tetragonal LaYGa₂O₆ [I4̄2m, no. 121] / PBE (remark: doubtful) / hole effective mass (harmonic mean over directions) 0.957 m_0